First-principles data

With rev-vdW-DF2//r2SCAN+rVV10, we obtain for the reaction Hf(CH3)* + F* + Al(CH3)3(g) → Hf(CH3)2* + AlF(CH3)2(g) at a top Hf atom (originally bonded to 6 F) on a-HfF4 (1.39 nm² surface cell) (remark: not checked against measurements; one site of one small amorphous model) a ΔE_rxn for the ligand-uptake step of 0.22 eV.